Simulation summary

monoclinic Br3 Hg2 Te1 (space group #14), neutral Te-on-Hg antisite (4-fold site), 24-atom supercell, elemental reference states | r2SCAN+rVV10 (remark: doubtful: it includes the strain energy of another functional's geometry) | E_f 1.36 eV
TaNbV2O10 (space group P1), neutral O vacancy (site 1 of 10), 28-atom cell, from the pure elements | DFT (r2SCAN) | E_f 1.80 eV
RuRh4 (space group C2/m), neutral Rh vacancy, 30-atom cell, Rh-rich | DFT (r2SCAN) | E_f 1.98 eV
MoPt7 (space group I4/mmm), neutral Pt vacancy (next to 12 Pt), 40-atom cell, Pt-rich | DFT (r2SCAN) | E_f 1.04 eV
tetragonal As1 La8 Si5 (space group #82), neutral vacant La site (site 2 of 2), 28-atom supercell, elemental reference states | WC (remark: doubtful: it includes the strain energy of another functional's geometry) | E_f 3.20 eV
orthorhombic B1 N2 Ti4 (space group #63), neutral vacant Ti site (next to 3 N), 42-atom supercell, elemental reference states | WC (remark: doubtful: it includes the strain energy of another functional's geometry) | E_f 4.44 eV
Zr3Nb2Ge3 (space group P63/mcm), neutral Zr-on-Nb antisite, 32-atom cell, from the pure elements | PET-MAD-S 1.6 (machine-learned potential) | E_f -0.16 eV
tetragonal Cu3 Pd1 Sn4 Sr2 (space group #115), neutral vacant Cu site (4-fold site), 30-atom supercell, elemental reference states | r2SCAN+D3(BJ)-ATM | E_f 0.54 eV
orthorhombic Al2 Fe5 Si1 (space group #69), neutral Si-on-Al antisite, 32-atom supercell, elemental reference states | DFT (PBEsol) | E_f -0.41 eV
trigonal Pd1 Te4 Ti1 (space group #164), neutral Ti-on-Pd antisite, 24-atom supercell, elemental reference states | hybrid DFT (HSE06) (remark: doubtful: it includes the strain energy of another functional's geometry) | E_f -0.84 eV
tetragonal Nb2 Ta1 W5 (space group #139), neutral vacant W site (next to 4 Nb, 2 Ta and 2 W), 32-atom supercell, elemental reference states | PET-MAD-S 1.6 (machine-learned potential) | E_f 2.50 eV
rhombohedral Ge1 In2 O6 Zn1 (space group #146), neutral He interstitial, 40-atom supercell, elemental reference states | hybrid DFT (HSE06) (remark: doubtful: it includes the strain energy of another functional's geometry) | E_f 1.37 eV
trigonal Ge2 La3 Pd1 Sn3 (space group #157), neutral vacant Sn site, 27-atom supercell, elemental reference states | hybrid DFT (HSE06) (remark: doubtful: it includes the strain energy of another functional's geometry) | E_f 0.81 eV
monoclinic Cu1 K1 Mg1 S2 (space group #13), neutral vacant Mg site, 40-atom supercell, elemental reference states | DFT (PBEsol) | E_f 4.71 eV
tetragonal Ba6 Bi3 O2 (space group #139), neutral vacant O site, 33-atom supercell, elemental reference states | DFT (PBEsol) | E_f 3.91 eV
orthorhombic Ge2 Ni2 Pd4 Si1 (space group #38), neutral vacant Si site, 36-atom supercell, elemental reference states | optB86b-vdW (remark: doubtful: it includes the strain energy of another functional's geometry) | E_f 3.21 eV
rhombohedral Ge4 Ni1 Pt3 Ti4 (space group #160), neutral vacant Ge site (site 2 of 4), 36-atom supercell, elemental reference states | r2SCAN+rVV10 (remark: doubtful: it includes the strain energy of another functional's geometry) | E_f 4.36 eV
cubic Mg1 P1 Sr3 (space group #221), neutral vacant Sr site, 40-atom supercell, elemental reference states | DFT (r2SCAN) | E_f 2.25 eV
tetragonal Au2 Ba1 Sb1 Sn1 (space group #119), neutral vacant Sb site, 25-atom supercell, elemental reference states | DFT (PBEsol) | E_f 1.18 eV
trigonal In2 Mg3 Pd4 (space group #164), neutral Mg-on-In antisite, 36-atom supercell, elemental reference states | r2SCAN+rVV10 | E_f 0.09 eV
tetragonal Al4 Si1 Sr2 Zn3 (space group #115), neutral interstitial Al, 30-atom supercell, elemental reference states | DFT (r2SCAN) | E_f 3.36 eV
Pb8STe7 (space group P-1), neutral Te vacancy (site 4 of 4), 32-atom cell, from the pure elements | DFT (r2SCAN) | E_f 2.33 eV
hexagonal Cd1 Mg1 O3 Zn1 (space group #186), neutral vacant Zn site, 48-atom supercell, elemental reference states | DFT (r2SCAN) | E_f 6.35 eV
rhombohedral Br1 H3 S1 (space group #160), neutral vacant H site, 35-atom supercell, elemental reference states | r2SCAN+D3(BJ) | E_f 1.27 eV
La5In3 (space group C2/c), neutral In vacancy (next to 2 In and 8 La), 32-atom cell, La-rich | hybrid DFT (HSE06) (remark: doubtful: it includes the strain energy of another functional's geometry) | E_f 0.76 eV
monoclinic As5 Ga6 P1 (space group #5), neutral vacant As site (site 3 of 3), 36-atom supercell, elemental reference states | DFT (r2SCAN) | E_f 3.83 eV
monoclinic C1 La6 N2 O3 (space group #12), neutral vacant La site (next to 2 C, 1 N and 3 O), 36-atom supercell, elemental reference states | DFT (r2SCAN) | E_f 3.51 eV
tetragonal Hf4 N4 Sc1 (space group #87), neutral vacant Sc site, 36-atom supercell, elemental reference states | PET-MAD-S 1.6 (machine-learned potential) | E_f 3.18 eV
trigonal Ag1 Cl6 K1 Ru1 (space group #149), neutral He interstitial, 27-atom supercell, elemental reference states | MACE-MPA-0 (machine-learned potential) | E_f -0.04 eV
trigonal Pt5 S5 Se4 Te1 (space group #156), neutral vacant Pt site (site 5 of 5), 45-atom supercell, elemental reference states | r2SCAN+D3(BJ) | E_f 3.56 eV
hexagonal Ag6 Al1 Mg1 (space group #187), neutral vacant Ag site (site 2 of 2), 24-atom supercell, elemental reference states | hybrid DFT (HSE06) (remark: doubtful: it includes the strain energy of another functional's geometry) | E_f 0.78 eV
PtPd12Bi3 (space group P4/mmm), neutral Pt-on-Pd antisite (site 3 of 5), 32-atom cell, from the pure elements | DFT (r2SCAN) | E_f 0.33 eV